DFT results

Task: estimate the r2SCAN result for a strontium atom occupying a barium lattice site in Ba2Mg6In in C2/m (1/8 substitution).
Answer: substitution energy 0.01 eV

Task: estimate the r2SCAN result for a silver atom occupying a mercury lattice site in ordered Cd0.5Hg0.5Se0.25Te0.75 in P-4m2 (1/8 substitution).
Answer: substitution energy 0.54 eV

Q: What does r²SCAN+D3(BJ) give for a phosphorus atom occupying a sulfur lattice site (site 5 of 7) in ordered TaWS3.5Te0.5 in P3m1 (1/21 substitution)?
A: The substitution energy is 2.27 eV.

Task: estimate the PBEsol result for B substituting for Zn in orthorhombic ZnSiN2 in Pna21 (1 in 8).
Answer: substitution energy 2.88 eV

Q: What does r2SCAN give for a nickel atom occupying a cadmium lattice site in chalcopyrite CdSiP2 (1/10 substitution)?
A: The substitution energy is 0.98 eV.

Q: What does r2SCAN give for Ga substituting for Cd (site 3 of 6) in Cd3SSe2 in P3m1 (1 in 18)?
A: The substitution energy is 1.00 eV.

Q: What does PBEsol give for a niobium atom occupying a zirconium lattice site in ZrMoSi4C6 in Pmm2 (1/4 substitution)?
A: The substitution energy is 0.52 eV.

Q: What does PET-OMat-S (machine-learned potential) give for a tellurium atom occupying a selenium lattice site (site 1 of 2) in Sc3SbSe2 in C2/c (1/12 substitution)?
A: The substitution energy is 0.92 eV.

Task: estimate the HSE06+D3(BJ) result for an arsenic atom occupying a tellurium lattice site in HfVS2Te2 in P2/m (1/8 substitution) (remark: doubtful: it includes the strain energy of another functional's geometry).
Answer: substitution energy 1.26 eV

Task: estimate the HSE06 result for N substituting for O (next to 3 Ni) in Ni3ZnO7 in R-3 (1 in 28).
Answer: substitution energy 3.77 eV

Task: estimate the r²SCAN+rVV10 result for a chromium atom occupying a zinc lattice site (4-fold site) in Zn2Mo3O8 in P63mc (1/4 substitution) (remark: doubtful: this method may have relaxed the cell to another structure than the given one).
Answer: substitution energy 0.23 eV

Q: What does r²SCAN+D3(BJ) give for a molybdenum atom occupying a zirconium lattice site (site 2 of 2) in Hf4Zr3N8 in C2/m (1/6 substitution) (remark: doubtful: it includes the strain energy of another functional's geometry)?
A: The substitution energy is 3.61 eV.

Q: What does vdW-DF give for an aluminum atom occupying a mercury lattice site (site 2 of 4) in ordered HgS0.125Te0.875 in Fmm2 (1/16 substitution) (remark: doubtful: it includes the strain energy of another functional's geometry)?
A: The substitution energy is -0.81 eV.

Task: estimate the r2SCAN result for a selenium atom occupying a tellurium lattice site in Zr3Te2 in I4/mmm (1/10 substitution) (remark: doubtful: it includes the strain energy of another functional's geometry).
Answer: substitution energy -0.84 eV

Task: estimate the rMS-RPBEl result for an indium atom occupying a silicon lattice site (site 2 of 2) in MgBeSi2As4 in I-4 (1/10 substitution) (remark: doubtful: it includes the strain energy of another functional's geometry).
Answer: substitution energy 0.47 eV

Task: estimate the MACE-MPA-0 (machine-learned potential) result for a sodium atom occupying a lithium lattice site in Li2Cu2TeO6 in C2/m (1/8 substitution).
Answer: substitution energy 0.51 eV

Q: What does PBEsol give for a cadmium atom occupying a vanadium lattice site in CaV2O5 in P21/m (1/8 substitution) (remark: doubtful: it relaxed to a cell whose proportions differ from the given one's by over 8%)?
A: The substitution energy is 3.48 eV.

Task: estimate the vdW-DF2 result for Al substituting for Zn (next to 3 Pt and 5 Zn) in Ca3Pt4Zn7 in P-1 (1 in 14) (remark: doubtful: it includes the strain energy of another functional's geometry).
Answer: substitution energy -0.50 eV

Q: What does PBEsol give for S substituting for As in chalcopyrite ZnSnAs2 in I-42d (1 in 16)?
A: The substitution energy is -0.11 eV.

Task: estimate the r²SCAN+rVV10 result for a lithium atom occupying a nickel lattice site in β1-Ni3Si (1/24 substitution).
Answer: substitution energy 0.40 eV

Task: estimate the PBEsol result for a sulfur atom occupying a tellurium lattice site in Pt2AuTe3 in P-3m1 (1/18 substitution).
Answer: substitution energy -0.04 eV

Task: estimate the PET-OMat-S (machine-learned potential) result for N substituting for C (next to 3 Ta and 3 W) in TaWMo2C4 in P3m1 (1 in 16).
Answer: substitution energy -1.62 eV

Q: What does GAM give for a tellurium atom occupying a phosphorus lattice site in rock-salt InP (1/27 substitution)?
A: The substitution energy is -0.57 eV.

Task: estimate the HSE06 result for an iron atom occupying a manganese lattice site in CrMnAs in P4/nmm (1/8 substitution) (remark: doubtful).
Answer: substitution energy 0.76 eV